DFT results

Task: estimate the r2SCAN+rVV10 result for Ag2BGaO4 [I-4].
Answer: atomic volume 11.1 A^3/atom

Task: estimate the HSE06 result for Ge7Si25 [P1].
Answer: calculated direct gap Eg^dir 1.19 eV

Q: What does r2SCAN+rVV10, from the optical spectrum give for CdI2-type Te2Zr?
A: The intraband plasma frequency is 1.67 eV.

Q: What does r2SCAN give for HfLiO4Rh [Imma]?
A: The r2SCAN-BTE phonon thermal conductivity at 300 K, maximised over all directions is 14.87 W/m-K.

Task: estimate the an optimally tuned hybrid (PBE-based) result for LaO4Y [Cm].
Answer: tuned percentage of short-range HF exchange 33.0 % and spread of the WF selected for tuning 1.87 Å²

Task: estimate the r2SCAN+U result for O2V(M1) (remark: the magnetic order is undecided).
Answer: largest atomic magnetic moment 0.82 Bohr magnetons, magnetization 0.39 T and energy by which FM order is favored over the best competing order 0.0 meV per magnetic atom

Task: estimate the Meep, on r2SCAN result for Co2InZr2 [P4/mbm] (gap: HSE06, wavelength: 365, period: 100, width: 30, height: 150).
Answer: wire-grid polarizer extinction ratio at 365 nm 34.2 dB and wire grid polarizer transmission (365 nm) 67 %

Task: estimate the r2SCAN+rVV10 result for kesterite Cu2ZnGeS4 [I-4].
Answer: lattice thermal conductivity κa at 300 K from r2SCAN BTE calculations 9.35 W/m-K, r2SCAN lattice thermal conductivity κL in the b direction at 300 K from the phonon Boltzmann equation 9.35 W/m-K, lattice contribution to the c-axis thermal conductivity at 300 K from Boltzmann transport theory at the r2SCAN level 9.21 W/m-K, phonon mean free path at 50% cumulative lattice thermal conductivity at 300 K (BTE, r2SCAN) 154.7 nm, average LTC at 300 K excluding isotope scattering, from r2SCAN Boltzmann transport calculations 9.41 W/m-K and four-phonon scattering fraction for heat-carrying modes at 300 K from the Boltzmann transport equation with r2SCAN 13.8 %

Task: estimate the r2SCAN result for AuBiNa2 [Cmcm].
Answer: density 7.02 g/cm^3, signed distance to the hull of all other phases (positive above) -34 meV per atom and atomisation energy per atom 2.42 eV/atom

Q: What does r2SCAN+rVV10 give for C3N4Ti8 [C2/m]?
A: The calculated electronic band gap is 0.00 eV.

Task: estimate the HSE06 result for Li7NbO6 [P1].
Answer: calculated direct gap Eg^dir 5.61 eV

Task: estimate the r2SCANh result for spinel ZnGa2O4 [Fd-3m].
Answer: static dielectric constant κ 10.2
Experiment gives it a static permittivity of 9.8 (spinel, at 9 GHz, depends on ceramic density).

Task: estimate the Boltzmann equation in the hybrid HSE06 result for HgLu2O4 [C2/m].
Answer: proportion of lattice thermal conductivity due to interband phonon tunnelling at 300 K (Boltzmann transport, HSE06) 10.83 %, κph anisotropy ratio (max/min, 300 K, HSE06-BTE) 1.44, lowest directional lattice thermal conductivity at 300 K from the Boltzmann transport equation with HSE06 2.78 W/m-K, mean relative phonon linewidth at 300 K (BTE, HSE06) 3.13 %, average lattice thermal conductivity at 300 K from the Boltzmann transport equation (HSE06) 3.34 W/m-K and isotropically averaged κph for 20 nm grains at 300 K at the HSE06 level 1.74 W/m-K

Task: estimate the r2SCAN+U+rVV10 result for monoclinic MoO6Y2.
Answer: static dielectric constant κ 17.2

Q: What does Boltzmann equation in the hybrid HSE06 give for GeSi7 [P-43m] (temperature: 300)?
A: The average lattice thermal conductivity at 300 K from the Boltzmann transport equation (HSE06) is 70.88 W/m-K, the lowest directional lattice thermal conductivity at 300 K from the Boltzmann transport equation with HSE06 is 70.88 W/m-K, the κph anisotropy ratio (max/min, 300 K, HSE06-BTE) is 1.00, the mean relative phonon linewidth at 300 K (BTE, HSE06) is 0.30 % and the proportion of lattice thermal conductivity due to interband phonon tunnelling at 300 K (Boltzmann transport, HSE06) is 0.00 %.

Task: estimate the r2SCAN result for ZrPd [Cmcm].
Answer: G-modulus 37 GPa and Young's modulus 103 GPa

Task: estimate the r2SCAN result for Ca3IrSi3 [Cmcm].
Answer: incompressibility 79 GPa

Task: estimate the r2SCANh result for AsMg2P3Sn2 [C2].
Answer: calculated direct gap Eg^dir 2.06 eV, calculated SOC-corrected band gap 2.04 eV, density 3.70 g/cm^3 and signed distance to the hull of all other phases (positive above) 2 meV per atom

Q: What does full matrix elements in PBEsol, on HSE06's bands give for AlGeRe [P4/nmm] (carriers: holes)?
A: The μh from full matrix elements is 300 cm²/(V s).

Task: estimate the r2SCAN+rVV10 result for SrWN3 [P1].
Answer: incompressibility 116 GPa

Q: What does r2SCAN+D4 give for BPt [R-3m]?
A: The G-modulus is 68 GPa and the Young's modulus is 183 GPa.

Task: estimate the r2SCAN result for CsNbO6W [Ima2].
Answer: net magnetic moment μ 0.00 μ_B/atom

Task: estimate the Meep, on r2SCAN result for LuNiSn4 [Cmmm].
Answer: wire-grid polarizer extinction ratio at 193 nm 12.4 dB and wire grid polarizer transmission (193 nm) 30 %

Q: What does r2SCAN give for OSc2Se2 [Pnma]?
A: The density is 4.69 g/cm^3, the signed distance to the hull of all other phases (positive above) is 60 meV per atom and the atomisation energy per atom is 5.72 eV/atom.